DFT results

## clean ruthenium (0001) surface, reaction [S]* + HfCl4 → Cl* + [S]HfCl3* at a full inhibitor layer of benzenethiol (bound by PhSH → C6H5* + S* + ½ H2; 1.9 per nm²), A = 1.57 nm² per cell
r2SCAN+rVV10 results
remark: not checked against measurements; the separated products may be too high
reaction energy (from the separated reactants to the separated products): 4.60 eV

## amorphous SiO2 with 4.1 OH per nm², reaction O-H* + Hf(MeCp)2Me(OMe) → O-Hf(MeCp)2(OMe)* + CH4 (Hf(MeCp)2Me(OMe) = methoxo(methyl)bis(methylcyclopentadienyl)hafnium) at a full inhibitor layer of acetic acid (bound by AcOH + OH* → C2H3O2* + H2O; 3.4 per nm²), 1.45 nm² cell
optB88-vdW//r2SCAN+rVV10 results
remark: not checked against measurements; a spectator ligand has slipped on or left its metal; one patch of a glass that a learned potential made; the slab has a lower form
reaction energy (from the separated reactants to the adsorbed products): -1.36 eV
reaction energy (from the separated reactants to the separated products): -1.16 eV

## step in which adsorbed CHCHCO and adsorbed O react to give adsorbed CCHCO and adsorbed OH on Co(0001)
optB88-vdW//rev-vdW-DF2 results
remark: not checked against measurements
reaction energy (each species adsorbed separately): 0.35 eV

## N₂H₄(ads) → NH₂NH(ads) + H(ads) on Mo(110) at a Br precoverage of 3.6 nm⁻², in-plane cell area 1.12 nm²
rev-vdW-DF2 results
remark: not checked against measurements
reaction energy (each species adsorbed separately): -1.01 eV

## the reaction CHCHCHCHCH* → CHCHCCHCH* + H* on Ni(111)
rev-vdW-DF2 results
remark: not checked against measurements
reaction energy (each species adsorbed separately): -0.20 eV

## OH/NH-covered β-Si₃N₄(0001), with 6.0 OH nm⁻² and 6.0 NH nm⁻², reaction O-H* + Ru(tmm)(CO)3 → O-Ru(CO)3(tmm·H)* (Ru(tmm)(CO)3 = tricarbonyl(trimethylenemethane)ruthenium), A = 1.50 nm² per cell
HSE06-D3(BJ)//r2SCAN+rVV10 results
remark: not checked against measurements; the slab has a lower form
reaction energy (from the separated reactants to the adsorbed products): -0.53 eV

## step in which adsorbed CH₂CCCHCHCH and adsorbed O react to give adsorbed CH₂CCCHCHC and adsorbed OH on Rh(211)
r2SCAN+rVV10//rev-vdW-DF2 results
remark: not checked against measurements; the slab's lower magnetic state isn't used
reaction energy (each species adsorbed separately): -0.53 eV

## fluorinated monoclinic ZrO2(-111), with 18.0 F per nm², etch step *ZrF5 + *O + HF(g) + HF(g) → *ZrF5-F + *O-H + HF(g) (HF splitting its H-F bond over ZrF5 and O, with a second HF as the proton's relay), 1.33 nm² cell
RPBE//r2SCAN+rVV10 results
remark: not checked against measurements; other bonds change too; the product isn't quite the equation's; the surface is metastable, as it has a lower form
reaction energy (from the separated reactants to the separated products): 0.83 eV
reaction energy (from the separated reactants to the adsorbed products, before desorption): 0.83 eV
desorption energy of the gaseous product: 0.00 eV

## F-terminated β-Ga₂O₃(010) (11.6 F/nm²), ligand transfer F* + AlCl(CH3)2 → Cl* + AlF(CH3)2, which hands Cl to a top Ga atom (originally bonded to 3 F and 2 O; already with 1 Cl in place of as many F), surface area of 1.37 nm² per cell
rev-vdW-DF2//r2SCAN+rVV10 results
remark: not checked against measurements; other bonds change too; the ligand ends on another atom; the surface is metastable, as it has a lower form
reaction energy (from the separated reactants to the separated products): -0.57 eV
desorption energy of the gaseous product: 1.10 eV

## the reaction BO* → B* + O* on Al-terminated γ-TiAl(110)
RPBE//rev-vdW-DF2 results
remark: not checked against measurements
reaction energy (each species adsorbed separately): 0.04 eV

## clean tungsten (110) surface, reaction Mo(CO)6 → Mo(CO)5* + CO* at a full inhibitor layer of trimethylamine (bound by NMe3 → C3H8N* + ½ H2; 3.4 per nm²), less one molecule per cell,, A = 1.48 nm² per cell
optB88-vdW//r2SCAN+rVV10 results
remark: not checked against measurements; the inhibitors move aside, over an unknown barrier
reaction energy (from the separated reactants to the adsorbed products): -3.39 eV

## amorphous Al₂O₃ with 7.2 OH/nm², reaction Ta(NMe2)5 → Ta(NMe2)4* + NMe2* (Ta(NMe2)5 = pentakis(dimethylamido)tantalum), A = 1.11 nm² per cell
r2SCAN+rVV10 results
remark: not checked against measurements; one patch of a glass that a learned potential made; other bonds change too; the slab has a lower form
reaction energy (from the separated reactants to the adsorbed products, with the surface annealed): -2.00 eV

## reaction AlH(CH₃)₂Cl* + RhCl₂* → AlH(CH₃)Cl* + Rh(CH₃)Cl₂* on the Al/Rh-terminated RhAl(110) surface
rev-vdW-DF2 results
remark: this method puts whole depositions too far uphill; a bond is so stretched that an adsorbate may be little more than its pieces
reaction energy (each species adsorbed separately): 0.10 eV

## TiN(100) (clean surface), reaction [C4H9S]* + MoF6 → F* + [C4H9S]MoF5* at a full inhibitor layer of butanethiol (bound by BuSH → C4H9S* + ½ H2; 5.6 per nm²), A = 1.78 nm² per cell
optB88-vdW//r2SCAN+rVV10 results
remark: not checked against measurements; in the adsorbed product the ligand only bridges to the surface; other bonds change too; the reference layer relaxed to a lower form
reaction energy (from the separated reactants to the adsorbed products): -0.97 eV

## hydroxylated wurtzite ZnO(0001) with 5.6×10¹⁴ cm⁻² bridging OH groups, reaction O-ZnEt* + O → O-Zn(CH2CH2)* + OH (hydrogen abstraction by a radical; following O-H* + ZnEt2 → O-ZnEt* + C2H6; the grafted Zn is bonded to one O and one OH of the surface), A = 1.08 nm² per surface cell
HSE06-D3(BJ)//r2SCAN+rVV10 results
remark: not checked against measurements; charge probably enters the slab's conduction band, so it's sensitive to the k-mesh and method; its electronic state is in doubt; the polar slab has an unscreened field
reaction energy (from the separated reactants to the separated products): -0.27 eV
reaction energy (from the separated reactants to the separated products, at the best site found): -0.38 eV

## bond scission of adsorbed SiI(CH₃)₂ that gives Si(CH₃)₂* and I* on copper (111)
optB88-vdW//rev-vdW-DF2 results
remark: not checked against measurements; an adsorbate has partly split
reaction energy (each species adsorbed separately): -0.08 eV

## amorphous silicon nitride with 20 at.% incorporated H (SiN:H, simulated as Si₄₄N₆₂H₂₆), reaction Si-N + H2O → Si-OH + H-N of one molecule with one Si-N bond, for one representative 1.71 Å Si–N bond, attacked Si coordinated by 4 N, leaving N by 3 Si, at 111° and 131° to the breaking bond
rev-vdW-DF2 on r2SCAN+rVV10 geometries results
remark: the same calculation in r2SCAN+rVV10 missed its lab check on reaction energies; the glass is a bond-switching model; other bonds change too; the attacked bond doesn't fully break
reaction energy (from the free gas and the empty glass, negative if favourable): 1.09 eV

## reaction Ni(CH2CHCH2)(Cp)* + H* → Ni(CH2CHCH2)* + CpH* on Ni-terminated δ-Ni2Si(100) (axes b < a < c)
r2SCAN+rVV10//rev-vdW-DF2 results
remark: this method puts whole depositions too far uphill
reaction energy (each species adsorbed separately): -0.50 eV

## reaction Mo((CH3)3CN)(NH3)* → Mo((CH3)3CN)(NH2)* + H* on Mo/N-terminated β-Mo2N(001)
r2SCAN+rVV10//rev-vdW-DF2 results
remark: this method puts whole depositions too far uphill; the program warned about an electronic state
reaction energy (each species adsorbed separately): -1.50 eV

## pristine Si(100) with tilted dimers in a p(2×2) arrangement, reaction SiHCl3 → SiHCl2* + Cl*, A = 1.18 nm² per cell
optB88-vdW//r2SCAN+rVV10 results
remark: not checked against measurements
reaction energy (from the separated reactants to the adsorbed products): -2.45 eV

## hydrogen-passivated silicon (110) surface outside the reaction site, reaction GeH3* + H* → GeH2* + H2(g) (elimination from an adsorbed fragment; the group's H leaves with the other site's H) at two bonded surface atoms (Ge-GeH3 and Ge-H), A = 1.25 nm² per surface cell
r2SCAN+rVV10 results
remark: not checked against measurements; the path's product lies well above the lowest
reaction energy (to the separated products): 1.83 eV
reaction energy (to the adsorbed products, before desorption): 1.75 eV
desorption energy of the gaseous product: 0.07 eV

## reaction Ir(Cp)* → Ir(cyclo[CCHCHCHCH])* + H* on Si-terminated IrSi(011) (axes b < a < c)
RPBE//rev-vdW-DF2 results
remark: this method puts whole depositions too far uphill
reaction energy (each species adsorbed separately): 0.98 eV

## dissociation of adsorbed Ta(NH₂)Br₃ to adsorbed TaBr₃ and NH₂ on N-terminated ε-TaN(10-11)
optB88-vdW//rev-vdW-DF2 results
remark: this method puts whole depositions too far uphill
reaction energy (each species adsorbed separately): -0.50 eV

## amorphous HfO2 with 6.7 OH per nm², reaction Hf(NMe2)4 → HfC8H24N4(H)* (in which the surface's O-H bond parts, with what it took from the surface in brackets; Hf(NMe2)4 = tetrakis(dimethylamido)hafnium) at a full inhibitor layer of (diethylamino)trimethylsilane (bound by SiMe3(NEt2) + H* → SiC3H9* + C4H11N; 2.5 per nm²), 1.19 nm² cell
HSE06-D3(BJ)//r2SCAN+rVV10 results
remark: not checked against measurements; a product has no bond to the surface, and might desorb; one patch of a glass that a learned potential made
reaction energy (from the separated reactants to the adsorbed products): -0.83 eV